Simulation summary

## Mn₅Ga (Cmmm, No. 65)
DFT (r2SCAN) results
maximum local magnetic moment: 3.83 Bohr magnetons
J_s: 0.00 T
modulus of the electron spin polarization P(E_F): 0.00 %

## Ce₃Rh₂Ga₂ (Pbcm, No. 57)
DFT (r2SCAN) results
maximum local magnetic moment: 0.94 Bohr magnetons
J_s: 0.00 T
modulus of the electron spin polarization P(E_F): 0.00 %
lowest energy among non-FM spin configurations, referenced to FM: -6 meV per magnetic atom

## Hf₃TiN₄ (Pm3̄m, No. 221)
DFT (r2SCAN) results
maximum local magnetic moment: 0.24 Bohr magnetons
J_s: 0.00 T
modulus of the electron spin polarization P(E_F): 0.00 %
lowest energy among non-FM spin configurations, referenced to FM: -13 meV per magnetic atom

## Ti₂CuIn (I4/mmm, No. 139)
DFT (r2SCAN) results
maximum local magnetic moment: 0.90 Bohr magnetons
J_s: 0.00 T
modulus of the electron spin polarization P(E_F): 0.00 %
lowest energy among non-FM spin configurations, referenced to FM: -17 meV per magnetic atom